r2SCAN gives the (100) surface of tetragonal ordered MgSe₀.₈Te₀.₂ (I4̄m2) (6.4 Å film) an ionization potential (IP) of 5.6 eV.